Simulation summary

Calculations on HfCl₄ adsorbate on TiN(111) with a mixed O/O-H termination (2:1) that completely fills the next-layer N sites (intact molecule, surface coverage 1.08 nm^-2) with vdW-DF2 (remark: not checked against measurements; an idealized termination) yield an adsorption energy, defined as E(adsorbate/surface) − E(surface) − E(free adsorbate) of -0.91 eV.
Calculations on SiH₄/α-cristobalite SiO₂(101) with 4.9 F nm⁻² (intact molecule, surface coverage 0.61 nm^-2) with CCSD(T)-corrected RPA+rSE//r²SCAN+rVV10 (remark: not checked against measurements) yield an adsorption energy, defined as E(adsorbate/surface) − E(surface) − E(free adsorbate) of -0.16 eV.
Calculations on H₂ adsorbed on the Si-precovered (10.4 nm⁻²), Ni/Si-terminated (111) surface of NiSi (1.16 nm² of surface per periodic cell) with optB88-vdW//rev-vdW-DF2 (remark: the same calculation in rev-vdW-DF2 missed its lab check on clean surfaces) yield an energy of adsorption (negative = exothermic) of -0.09 eV and an adsorption energy relative to that on the clean surface (positive = destabilized) of -0.01 eV.
Calculations on ZrF₄(ads) on clean Cu(111) (intact molecule, surface coverage 1.14 nm^-2) with r²SCAN+rVV10 (remark: this method missed its lab check) yield an adsorption energy, defined as E(adsorbate/surface) − E(surface) − E(free adsorbate) of -0.61 eV.
With rev-vdW-DF2//r²SCAN+rVV10, we obtain for BF₃ on 1 ML H-capped Si(111) (one H atop each top Si) (intact molecule, surface coverage 0.87 nm^-2) (remark: not checked against measurements) an adsorption energy, defined as E(adsorbate/surface) − E(surface) − E(free adsorbate) of -0.14 eV.
With rev-vdW-DF2, we obtain for HCHO adsorbed on Ru(0001)-(2×2)-O with 0.25 ML O in hcp hollows (intact molecule, surface coverage 0.99 nm^-2) (remark: not checked against measurements) an adsorption energy, defined as E(adsorbate/surface) − E(surface) − E(free adsorbate) of -1.21 eV.
With rev-vdW-DF2//r²SCAN+rVV10, we obtain for Mo(NMe2)4 adsorbed on hydroxylated α-Al2O3(0001), with 15.3 bridging OH per nm² (intact molecule, surface coverage 0.73 nm^-2) (remark: not checked against measurements) an adsorption energy, defined as E(adsorbate/surface) − E(surface) − E(free adsorbate) of -0.67 eV.
Calculations on MoCl₄ on Mo(110) with 7.1 preadsorbed CH₃ per nm² (1.12 nm² of surface per periodic cell) with rev-vdW-DF2 (remark: this method missed its lab check on clean surfaces) yield an energy of adsorption (negative = exothermic) of -2.31 eV.
Calculations on XeF2 adsorbed on a free monolayer of MoS2, with one top S in 16 missing (coverage 0.72 per nm², intact) with rev-vdW-DF2//r²SCAN+rVV10 (remark: not checked against measurements; at best metastable, as a reacted form is lower in r2SCAN+rVV10) yield an adsorption energy, defined as E(adsorbate/surface) − E(surface) − E(free adsorbate) of -0.28 eV.
Calculations on the Hacac/Ir(111) adsorption system (Hacac: acetylacetone (enol)) with optB88-vdW//rev-vdW-DF2 (remark: the same calculation in rev-vdW-DF2 missed its lab check) yield an energy of adsorption (negative = exothermic) of -1.48 eV and a ΔEf (vs. CH₄(g), H₂O(g), H₂(g)) of 3.75 eV.
Calculations on SiBr₄ adsorbate on a hydroxylated monoclinic ZrO₂(1̄11) surface with a bridging OH coverage of 4.5 per nm² (intact molecule, surface coverage 0.75 nm^-2) with ωB97M-V//r²SCAN+rVV10 (remark: not checked against measurements; partly dissociated, with a bond stretched by over 18%; a bond of the surface opens) yield an adsorption energy, defined as E(adsorbate/surface) − E(surface) − E(free adsorbate) of -2.42 eV.
Calculations on H₂S adsorbed on OH-terminated amorphous HfO₂ (6.7 OH nm⁻²) (intact molecule, surface coverage 0.84 nm^-2) with rev-vdW-DF2//r²SCAN+rVV10 (remark: not checked against measurements; one small patch, and a learned potential made the glass) yield an adsorption energy, defined as E(adsorbate/surface) − E(surface) − E(free adsorbate) of -0.55 eV.
With HSE06-D3//r²SCAN+rVV10, we obtain for C2H4 adsorbed on 4H-SiC(0001), with one H on each top Si atom (coverage 1.02 per nm², intact) (remark: not checked against measurements) an adsorption energy, defined as E(adsorbate/surface) − E(surface) − E(free adsorbate) of -0.19 eV.
Calculations on an otherwise clean buckled-dimer Ge(100)-p(2×2) slab with adsorbed atomic O (coverage of 0.78 nm⁻²) with ωB97M-V//r²SCAN+rVV10 (remark: the same calculation in r2SCAN+rVV10 missed its lab check; a bond of the surface opens) yield an adsorption energy, defined as E(adsorbate/surface) − E(surface) − E(free adsorbate) of -5.33 eV and an E(adsorbate/surface) − E(surface) − ½E(O₂) of -2.65 eV.
With ωB97M-V//r²SCAN+rVV10, we obtain for acetic acid adsorbed on GaN(0001), with OH on three in four of the top Ga atoms and H2O on the rest (intact molecule, surface coverage 0.95 nm^-2) (remark: not checked against measurements; the slab has an unscreened polarization field; the surface is metastable, as it has a lower form) an adsorption energy, defined as E(adsorbate/surface) − E(surface) − E(free adsorbate) of -0.78 eV.
With r²SCAN+rVV10//rev-vdW-DF2, we obtain for Al/Co-terminated CoAl(110) with adsorbed Al(CH₂CHCH₂)Cl₂ (remark: the same calculation in rev-vdW-DF2 missed its lab check; some starts fell apart, so it may be short-lived; the slab's lower magnetic state isn't used) an energy of adsorption (negative = exothermic) of -3.30 eV and an energy of formation from Al(s), CH₄(g), HCl(g) and H₂(g) of -1.75 eV.